Simulation summary

When Ca3ZnAl3 [No. 12] is calculated with r²SCAN, the shear modulus G is 26.1 GPa, the modulus of elasticity in tension is 65.2 GPa, the Poisson ratio (ν) is 0.25, the mass density is 2.49 g/cm3, the bulk modulus −V(∂P/∂V) is 43.3 GPa and the universal anisotropy is 0.24. We ran r²SCAN+rVV10 on Sb2AsSe [No. 8] and found that its color coordinate L* is 82, its a* (CIELAB colour) is -1, its CIELAB yellow-blue coordinate b* is 0.00 and its chroma C* is 1. We ran r²SCAN+rVV10 on NaAg2I3 [No. 9] and found that its energy above hull (E_hull) is 63 meV/atom, its E_coh per atom is 2.58 eV atom⁻¹, its mass density is 4.61 g/cm3 and its formation energy per atom including spin-orbit coupling is -0.592 eV atom⁻¹. When Zr4SiC2 [No. 63] is calculated with r²SCAN, the average partial charge on zirconium by Bader partitioning is 1.55 e, the average partial charge on silicon by Bader partitioning is -1.86 e and the average partial charge on carbon by Bader partitioning is -2.16 e. When CsKRuF6 [No. 8] is calculated with r²SCAN, the E_f is -2.59 eV atom⁻¹. When Zr3FeIr2ZnAl2 [No. 38] is calculated with r²SCAN, the minimum iron–aluminum bond distance d_min is 2.52 Å, the minimum iron–zinc bond distance d_min is 2.60 Å, the minimum iridium–aluminum bond distance d_min is 2.70 Å and the minimum zirconium–iridium bond distance d_min is 2.77 Å. When K3Ca2OsO6 [No. 12] is calculated with r²SCAN, the size of the spin moment per osmium atom with spin-orbit interaction included is 1.40 μB. We ran HSE06 on Li7IrO6 [No. 146] and found that its calculated minimum direct energy gap is 1.65 eV. We ran r²SCAN+U on Sr2BiFeO6 [No. 87] and found that its maximum spin moment within an atomic sphere is 3.94 μB. When Ti5Fe4In [No. 123] is calculated with r²SCAN, the plasma energy is 3.94 eV, the root-mean-square Fermi velocity is 3.54 ×10⁵ m/s, the ρ_0λ product is 13.9 ×10⁻¹⁶ Ω m², the minimum plasma frequency is 2.96 eV, the plasma frequency along the direction where it is highest is 4.34 eV and the ρλ along the most favorable axis is 11.5 ×10⁻¹⁶ Ω m². We ran r²SCAN+U on Cs2AgFe3F12 [P-1] and found that its effective mass of electrons along the crystallographic c axis is 3.5 m₀ and its effective mass of electrons (18° from the normal to the a–c plane) is 28 m₀. We ran r²SCAN on HfNbSi [No. 62] and found that its reflectivity at 450 nm is 49 %, its reflectivity at 550 nm is 52 %, its reflectivity at 633 nm is 53 % and its reflectivity at 650 nm is 53 %. We ran r²SCAN+rVV10 on Ta2S [No. 129] and found that its worst-axis resistivity scaling figure of merit ρ_0 × λ is 30.8 ×10⁻¹⁶ Ω m². We ran HSE06 on Rb2ZrW3O12 [C2] and found that its calculated minimum direct energy gap is 4.42 eV, its calculated band gap with SOC is 4.34 eV and its calculated direct gap E_g,dir with spin-orbit coupling included is 4.39 eV. We ran r²SCAN on Li2Cr2TiS6 [No. 12] and found that its Cr NQCC (absolute value) is 3.98 MHz, its maximum chromium nuclear quadrupole resonance (NQR) frequency is 2.09 MHz, its V_zz(Ti) is -1.17 ×10²¹ V/m², its η of the EFG at Ti is 0.19, its Ti NQCC (absolute value) is 7.01 MHz and its maximum titanium nuclear quadrupole resonance (NQR) frequency is 1.50 MHz. When Nb5ZnSn3 [No. 193] is calculated with r²SCAN, the plasma energy is 2.63 eV, the root-mean-square Fermi velocity is 2.77 ×10⁵ m/s, the ρ_0λ product is 22.8 ×10⁻¹⁶ Ω m², the minimum plasma frequency is 2.54 eV, the plasma frequency along the direction where it is highest is 2.67 eV and the ρλ along the most favorable axis is 22.2 ×10⁻¹⁶ Ω m².